DFT results

Compound  System  Method  Remark  Result
InGaZnO4 quenched into the amorphous state at 270 K ps⁻¹  Ga atom (neighbours O at 1.82, 1.84, 1.85 and 1.87 Å; nearest metal In at 2.99 Å), sample 3, generated by quenching, no defect introduced  HSE06 ΔSCF on r2SCAN geometries  not checked against measurements; a learned potential made the glass  core-level Ga 2p binding-energy shift (relative to its element's mean in the defect-free film) -0.11 eV
AlN(10-10) slab with a single H adsorbed on every top-layer N and a single OH on every top-layer Al  band of the bend of NH bonded to three Al (10 modes per cell), cell area 0.9 nm²  GGA-PBEsol  not checked against measurements  infrared intensity (per cell, field normal to the surface) 16 km/mol
otherwise clean Si(001)-2×1 with one P atom in the nearest top site of the same kind that isn't bonded to the site  reaction SiH3* → SiH2* + H* (decomposition of an adsorbed fragment; the group's H moves to a surface Si atom that is three or more bonds from its site, and its Si atom bonds to a surface Si atom that is two bonds from its site) at the two atoms of one dimer (Si-SiH3 and Si-H), 2.36 nm² surface cell  rev-vdW-DF2//r2SCAN+rVV10  not checked against measurements; a bare dimer is flat rather than buckled in some state  reaction energy -0.34 eV; reaction energy (to the product, at the best site found) -0.74 eV
4H-SiC  substitutional Cr impurity at the Si site (CrSi), 4H phase, Si h-site, charge q = 0, 2 unpaired spins, isotropic average  PBEsol (partly with r2SCAN force constants) + T-matrix and Boltzmann transport  the same calculation in r2SCAN missed its lab check; leaves out scattering by the defect's spin or reorientation; from a small supercell, whose images affect the defect strongly  threshold defect concentration (lowering the lattice thermal conductivity at 300 K by 10%) 7.3e+18 cm⁻³; threshold defect concentration (lowering the lattice thermal conductivity at 300 K by 50%) 1.4e+20 cm⁻³